DFT results

[DFT (PBEsol)] Au₅In₂(001) surface [C2/c], 3.8 Å thin film: mean NN distance = 2.675 Å, separation of the film's two opposite outermost atomic planes = 4.135 Å, minimum distance between any two atoms = 2.630 Å
[r2SCAN meta-GGA] Mg4ZrAg5 [P4/mmm], (110) surface, 9.0 Å film: mean NN distance = 2.824 Å, separation of the film's two opposite outermost atomic planes = 7.169 Å, minimum distance between any two atoms = 2.773 Å